The reaction Zr(acac)* + F* + Hacac(g) → Zr(acac)2* + HF(g) at a top Zr atom (originally bonded to 6 F; already out on the surface, 6.4 Å from its lattice site) on m-ZrO2(-111) fluorinated to 18.0 F per nm² (1.33 nm² supercell with the surface rebuilt) was studied in HSE06-D3(BJ)//r2SCAN+rVV10 (remark: not checked against measurements; includes a rearrangement of the surface; the last uptake includes an O atom's return to its site; the surface has many rebuilt forms, and lower ones may exist; the surface is metastable, as it has a lower form), where its ΔE of ligand uptake equals -0.85 eV.
the transition state for the insertion reaction NbF5 + GeH2 → Nb(GeH2F)F4 in the gas phase (step 2 of 2 on the singlet surface) was studied in ωB97X-D3(BJ), where its d(Nb–F) for the bond broken by the reaction equals 2.96 angstrom, its Mayer bond order (MBO) of the Nb–F bond cleaved during the reaction equals 0.09, its Nb-Ge internuclear distance for the bond formed in going from reactants to products equals 2.62 angstrom, its niobium-germanium bond order from Mayer analysis for the bond that the reaction forms equals 0.94, its Ge-F internuclear distance for the bond formed in going from reactants to products equals 1.78 angstrom and its germanium-fluorine bond order from Mayer analysis for the bond that the reaction forms equals 0.83.
I adatom on the Rh(111) surface with an initial F areal density of 9.9 nm⁻² (in-plane cell area 1.01 nm²) was studied in RPBE//rev-vdW-DF2 (remark: the same calculation in rev-vdW-DF2 missed its lab check on clean surfaces), where its E_ad (negative = bound) equals -1.95 eV and its shift in adsorption energy vs. the clean surface (positive if weaker) equals 0.69 eV.
Within transition-state theory on r2SCAN+rVV10, the reaction Si-Si + HCl → Si-Cl + H-Si of one molecule with one Si-Si bond in silicon-rich hydrogenated amorphous silicon nitride (SiN:H) with 13% H (modelled as Si52N56H16) (at one 2.44 Å bond picked as typical, with the attacked Si bonded to 3 N and 1 Si, and the leaving Si to 3 N and 1 Si at angles of 90°, 114° and 119° to the bond) (remark: not checked against measurements; the glass is a bond-switching model; no tunnelling or back reaction) is found to have a log10 prefactor (s⁻¹, incl. ZPE term, 900 °C) of 13.2.
The band of the C-H stretch of CH2 bonded to C and N (mixed with the symmetric C-H stretch of CH3 bonded to N; the lower in wavenumber of 2 such; one mode per cell) at the reacting site after the step O-H* + Hf(NEtMe)4 → O-Hf(NEtMe)3* + HNEtMe on (OH + H)/Ge(100)-(2×1) with one pair on every dimer and all pairs oriented alike along the row (in-plane cell area of 1.3 nm²) was studied in rev-vdW-DF2 (remark: not checked against measurements; the product may have lower forms), where its absolute IR intensity A per cell (E-field perpendicular to the surface) equals 0.8 km/mol.
Ruddlesden-Popper Sr5Ti4O13 with 1 La for Sr and 1 Al for Ti in 2 formula units (lowest arrangement found, stress-free, space group C2, the ideal Ruddlesden-Popper cell's axes a ≤ b) was studied in DFT-LDA (remark: not checked against measurements; functionals disagree on whether it's polar; its symmetry isn't settled; includes local shifts around the defects), where its average Ti polar off-centering along a equals 0.000 angstrom, its mean Ti polar displacement ⟨u_b⟩ equals 0.000 angstrom and its c component of the average Ti polar displacement equals 0.003 angstrom.
Within LAK with a full core hole on r2SCAN geometries, the O atom (of those within 4 Å) whose 1s level changes most at an O vacancy (charge +2) in amorphous In-Zn oxide (In:Zn = 1:2) (remark: such values missed their lab check; a learned potential made the glass; some sites aren't minima in HSE06; some sites include a lasting rearrangement of the glass) is found to have an O K-edge XAS center-of-mass shift vs. the same atom with no defect (avg. of the 10 sites with 1 O–In and 3 O–Zn bonds) of -0.23 eV and a site-matched ΔE_c of the O K edge relative to the pristine host, averaged over 5 sites bonded to 4 Zn of -0.15 eV.
Zr replacing Hf paired with Ti replacing Hf in monoclinic hafnium(IV) oxide (charge -2, spin 1, about C1 symmetry, nucleus: Hf with 7 O at 2.05 to 2.25 Å, 4.02 Å from the atom with the most spin) was studied in r2SCAN on HSE06 geometries (remark: hardly checked against measurements for such a metal; the isotropic part lacks core polarization), where its A_iso(¹⁷⁷Hf) equals 2.43 MHz and its dipolar ¹⁷⁷Hf hyperfine coupling constant T (A∥ = a_iso + 2T) equals 0.19 MHz.
Within r2SCAN on HSE06 geometries, Zn replacing Sn paired with Sb replacing Sn in rutile tin(IV) oxide (space group No. 136) (charge 0, spin 1/2, about Cs symmetry, nucleus: Sn with 6 O at 2.02 to 2.10 Å, 4.8 Å from the atom with the most spin, mean of 2 alike) is found to have a Voronoi atomic spin population ρ of 0.000 electrons.
the gas-phase dissociative electron attachment e⁻ + 1,2,4,5-C6H2F4 → C6HF4 (SMILES Fc1[c]c(F)c(F)cc1F) + H⁻ (parent molecule: 1,2,4,5-tetrafluorobenzene) was studied in CCSD(T)//ωB97X-D3(BJ) (remark: not checked against measurements), where its reaction threshold energy from thermochemistry at 0 K equals 4.33 eV.
a shorted capacitor of tetragonal (P4mm) PbZr0.5Ti0.5O3 (001) between Ru(0001) electrodes (11 cation planes thick, ending in (Zr,Ti)O2, ordered alloy, hcp Ru strained to fit the film, abrupt single-domain model) was studied in r2SCAN+rVV10 (remark: not checked against measurements), where its out-of-plane E-field in the film (negative if depolarizing) equals -1.4 MV/cm.
Within DD-PBE0 on HSE06 geometries, Ag on Si's site in 3C-SiC (space group F-43m) (3C polytype, charge 0, spin 3/2, about Td symmetry, nucleus: Ag with 4 C at 2.14 Å, part of the defect and with the most spin) is found to have a Voronoi atomic spin population ρ of 0.456 electrons.